Computed values

Calculations on Re3SSe5 in Cm with r2SCAN-L yield a density of states within about 0.2 eV of the Fermi level of 0.511 states/eV per atom. Calculations on Cd4Hg2SeSTe4 in C222 ((001) plane strained biaxially by -0.5%) with HSE06 yield a calculated band gap of 0.76 eV. With LAK, we obtain for Ti2Ir3CuSi4 in P-4m2 (remark: doubtful: it includes the strain energy of another functional's geometry) a formation energy of -0.64 eV/atom. With LDA, we obtain for C4H4TlI3N2 in P-1 (remark: doubtful) a hole mass (harmonic mean over directions) of 3.001 m_e. Calculations on H8N2ClF in F-43m (at 5 GPa) with HSE06+BSE yield a binding energy of the lowest direct exciton of 0.906 eV, an energy of the lowest bright exciton of 6.958 eV and a refractive index at 589 nm with excitons of 1.709. Calculations on Mn3Pb in P63/mmc (at 2 gigapascals) with HSE06 yield a density of states within about 0.2 eV of the Fermi level of 0.428 states/eV per atom, a spin polarisation near the Fermi level of -42.75 % and a largest spin moment on one atom of 4.331 μB. With PBEsol, we obtain for ordered Mg0.5Zn0.5PbS2 in I-4 (at 4 gigapascals) a density of 6.189 g/cm³, a mean distance to the nearest neighbour of 2.446 Å, a shortest distance from Pb to its first shell of neighbours of 2.812 Å and a longest distance from Pb to its first shell of neighbours of 2.871 Å. With rVV10, we obtain for Nb5Te2 in I4/mmm a density of 7.808 g/cm³, a mean distance to the nearest neighbour of 2.912 Å, a lattice constant a of 3.480 Å, a lattice constant c of 25.28 Å and a mean distance from the Te site to its 5 nearest neighbours of 2.946 Å. Calculations on Sb3S4 in R-3m with r2SCAN+D3(BJ) yield a volume of 24.2 Å³/atom. With MACE-MPA-0 (machine-learned potential), we obtain for Pd4NiCuSn2 in Pmmm (+3% shear, axes [010] and [001]) a lowest optical phonon at the zone centre (negative if imaginary) of 75.78 cm⁻¹. Calculations on RhCo2Ir9 in P4/mmm with PBEsol yield a density of 20.11 g/cm³, a mean distance to the nearest neighbour of 2.650 Å, a lattice constant a of 3.774 Å, a lattice constant c of 11.31 Å and a mean distance from the Ir site to its 12 nearest neighbours of 2.668 Å. Calculations on CsZnP in P-6m2 with PBEsol yield an elastic constant C13 of 9.77 GPa, an elastic constant C33 of 63.08 GPa, an elastic constant C44 of 15.45 GPa, a Poisson's ratio (Hill average) of 0.232, a longitudinal speed of sound in a polycrystal of 3.940 km/s and a transverse speed of sound in a polycrystal of 2.327 km/s.